Calculated properties

| Crystal | Space group | Method | Volume [Å³/atom] |
|---|---|---|---|
| orthorhombic WFe5Ir6 | Immm, no. 71 | DFT (r2SCAN) | 13.6 |
| orthorhombic Zr4Ga3Ge | Pmm2, no. 25 | DFT (r2SCAN) | 19.1 |
| monoclinic Cu2VBr6 | C2/c, no. 15 | r²SCAN+U+rVV10 | 26.2 |
| monoclinic Ba2In3Sn2 | C2/m, no. 12 | DFT (r2SCAN) | 32.3 |